Calculated properties

harmonic transition-state theory on RPBE//rev-vdW-DF2 predicts that the reaction BC* → B* + C* on Al-terminated γ-TiAl(110) has a 200 °C forward rate constant, log10(k/s⁻¹) of -0.9, a 300 °C forward rate constant, log10(k/s⁻¹) of 1.6, a 400 °C forward rate constant, log10(k/s⁻¹) of 3.3 and a 300 °C reverse rate constant per site at unit coverages, log10(k/s⁻¹) of 7.2.